Calculated properties

When cubic NaCaAs in F-43m is calculated with an optimally tuned hybrid (PBE-based), the tuned share of exact exchange at short range is 38.7 % and the spread of the Wannier function that it's tuned on is 3.10 Å².